Simulation summary

bare Ru(0001) slab, reaction HfCl4 → HfCl3* + Cl* at a full inhibitor layer of p-toluidine (bound by toluidine → C7H8N* + ½ H2; 1.9 per nm²), 1.57 nm² supercell by r2SCAN+rVV10 (remark: an unconfirmed saddle; the inhibitors move aside, over an unknown barrier) -> Bader charge on the reacting Ru atom in the transition state -0.15 e, Bader charge on the reacting Hf atom in the transition state 2.17 e, Bader charge on the reacting Cl atom in the transition state -0.52 e